Simulation summary

crystal, symmetry, method, bulk modulus [GPa]
tetragonal titanium niobium sulfide (Ti2Nb3S2), "I4/mmm, tetragonal", DFT-r2SCAN, 73
tetragonal zinc aluminum tin phosphide (ZnAl2SnP4), "I-42m, tetragonal", DFT-r2SCAN, 82
monoclinic silver beryllium aluminum telluride (AgBeAlTe3), "Cm, monoclinic", r2SCAN+rVV10, 53
tetragonal intermetallic Fe2Co, "I4/mmm, tetragonal", DFT-r2SCAN, 196
Ba2ZrWO6, Fm-3m, DFT-r2SCAN, 178
tetragonal cobalt titanium tantalum oxide (CoTiTaO6), "P4_2nm, tetragonal", r2SCAN+U, 243
tetragonal intermetallic Pt3Pb3Bi4, "P4/m, tetragonal", DFT-r2SCAN, 71
trigonal magnesium cadmium oxide (MgCd2O3), "P-3m1, trigonal", DFT-r2SCAN, 152